According to r2SCAN-L, RuCrCoGa [F-43m, No. 216] has a density of states N(E) averaged over approximately EF ± 0.2 eV of 0.340 states/eV per atom, a Fermi-surface average of vF of 1.704 10⁵ m/s, a spin polarization near the Fermi level of 67.36 % and a largest single-site spin moment (m_max) of 1.825 μB.

According to DFT-HSE06, ZrIn3 [I4/mmm] has a density of states N(E) averaged over approximately EF ± 0.2 eV of 0.286 states/eV per atom and a Fermi-surface average of vF of 7.963 10⁵ m/s.

According to mBEEF, Co2ZrSi2 [I4/mmm] (-1% uniaxial strain along [100]) has a density of states N(E) averaged over approximately EF ± 0.2 eV of 0.393 states/eV per atom, an E_strained − E_unstrained of 1.250 meV atom⁻¹ and an axial stress under uniaxial loading (tensile positive) of -2.963 GPa.

According to DFT-r2SCAN, AlB4Sb3As2 [R3m, No. 160] (remark: doubtful: the cell's symmetry or starting geometry may have kept it from a lower structure) has a density of states N(E) averaged over approximately EF ± 0.2 eV of 0.265 states/eV per atom.

At the DFT-PBEsol level, La3Cu2Ga2 [C2/m, No. 12] shows a density of states N(E) averaged over approximately EF ± 0.2 eV of 0.960 states/eV per atom.

At the MS-B86bl level, Ba2IrO4 [I4/mmm, No. 139] (under biaxial strain of -1% in the (001) plane) shows a density of states N(E) averaged over approximately EF ± 0.2 eV of 0.519 states/eV per atom, an E_strained − E_unstrained of 2.959 meV atom⁻¹ and an average in-plane normal stress (+ tensile, − compressive) of -2.998 GPa.

According to LAK, PdSn4 [Ccce, No. 68] (+2% strain applied along the [100] axis) (remark: doubtful) has a density of states N(E) averaged over approximately EF ± 0.2 eV of 0.364 states/eV per atom.

At the rVV10 level, FeV2TeO5 [Cm, No. 8] shows a density of states N(E) averaged over approximately EF ± 0.2 eV of 0.622 states/eV per atom, a spin polarization near the Fermi level of 13.72 % and a largest single-site spin moment (m_max) of 1.746 μB.

According to mBEEF, Nb2PtCo3 [R-3m, No. 166] (remark: doubtful: the average over energy may be far from the value at the Fermi level itself, and can even change the other way) has a density of states N(E) averaged over approximately EF ± 0.2 eV of 1.251 states/eV per atom.

At the optB86b-vdW level, PdPt4Ni3 [I4/mmm, No. 139] shows a density of states N(E) averaged over approximately EF ± 0.2 eV of 1.528 states/eV per atom, a spin polarization near the Fermi level of -27.85 % and a largest single-site spin moment (m_max) of 0.664 μB.

According to DFT-PBEsol, ScSi2 [Cmcm, No. 63] ([010], [100] shear strain component = +3%) has a density of states N(E) averaged over approximately EF ± 0.2 eV of 0.371 states/eV per atom, an E_strained − E_unstrained of 3.893 meV atom⁻¹ and a shear stress τ of 2.540 GPa.

According to DFT-PBEsol, Co8NiAg [P3m1] has a density of states N(E) averaged over approximately EF ± 0.2 eV of 0.807 states/eV per atom, a spin polarization near the Fermi level of -60.63 % and a largest single-site spin moment (m_max) of 1.664 μB.

According to DFT-r2SCAN, V2CSb [P63/mmc, No. 194] (under biaxial strain of +3% in the (0001) plane) has a density of states N(E) averaged over approximately EF ± 0.2 eV of 0.920 states/eV per atom, an E_strained − E_unstrained of 23.85 meV atom⁻¹ and an average in-plane normal stress (+ tensile, − compressive) of 9.012 GPa.

According to DFT-r2SCAN, La3B2C2N2 [C2/m, No. 12] (under biaxial strain of +1% in the (100) plane) has a density of states N(E) averaged over approximately EF ± 0.2 eV of 0.228 states/eV per atom, an E_strained − E_unstrained of 1.755 meV atom⁻¹ and an average in-plane normal stress (+ tensile, − compressive) of 1.883 GPa.

At the optB88-vdW level, Nb3Ru [Pm-3n] (+1% uniaxial strain along [111]) shows a density of states N(E) averaged over approximately EF ± 0.2 eV of 0.760 states/eV per atom.

According to DFT-PBEsol, Cu2Pt [P-3m1, No. 164] has a density of states N(E) averaged over approximately EF ± 0.2 eV of 0.343 states/eV per atom, a Fermi-surface average of vF of 8.481 10⁵ m/s, an arithmetic mean of the Voigt and Reuss shear moduli of 77.82 GPa, a Hill Young's modulus EH of 207.5 GPa, a C11 of 359.6 GPa and a C12 of 147.6 GPa.